orthorhombic Ga₅As₃Se₃ [Pmm2], point defect As_{Se}, 2h site at (0.5, 0.35, 0.28), under the most favorable growth conditions for the defect
functional: r²SCAN+rVV10 with HSE06 band edges
remark: further charges may be stable
E_form (EF at midgap): 0.43 eV

monoclinic MgGa₂V₃O₈ (110) surface [C2/m], outermost layer Ga, subsurface 3 O, from the bulk band edges
functional: r2SCAN meta-GGA
E_vac − E_CBM: 4.22 eV

corundum aluminum(III) oxide, copper diffusing interstitially, q = +1
functional: r2SCAN meta-GGA
remark: this method missed its lab check
Em in the (0 0 1) plane: 1.88 eV

tetragonal BaCu₈P₄ [I4/m], neutral point defect V_{Ba}, Ba-rich growth conditions
functional: r2SCAN meta-GGA
formation enthalpy: 3.77 eV